Computed values

a-InGaZnO4 at a low density of 5.24 g/cm³, Zn atom (bonded to 4 O at 1.94 to 2.05 Å), defect-free, quenched sample 3 by HSE06 on r2SCAN geometries (remark: such values missed their lab check; a learned potential made the glass) => quadrupole coupling C_Q of ⁶⁷Zn 30.3 MHz